Calculated properties

calcium manganese oxide (Ca₃MnO₄) [C2/m, no. 12]; r2SCAN + SOC; magnetocrystalline anisotropy constant 0.013 MJ/m³; magnetocrystalline anisotropy energy 0.0086 meV per magnetic atom